DFT results

GAM predicts that CrMn8 [I4/mmm] has a calculated band gap of 0.0 eV.
As measured, unstrained InPd (B2, Pm-3m) has a band gap of 0 eV (a metal, no gap). mTASK gives CsCl-type InPd (biaxially strained by -3% in the (111) plane) a calculated band gap of 0.0 eV.
DFT-HSE06 predicts that ZnCd3S2Te2 [R3m] (biaxially strained by +0.5% in the (0001) plane) has a calculated band gap of 1.0 eV.
DFT-r2SCAN gives Fe3SrBa2O9 [P-3m1] ([11-20]–[1-100] shear strain: +2.25%) (remark: doubtful: the cells may differ in a second way, such as a distortion that only some of them made, so their differences needn't come from the stated change) a density of states within about 0.4 eV of the Fermi level of 0.140 states/eV per atom, a spin polarisation near the Fermi level of 35.90 %, a largest spin moment on one atom of 3.317 μB, an energy relative to the unstrained cell of 0.953 meV/atom and a shear stress of 2.042 GPa.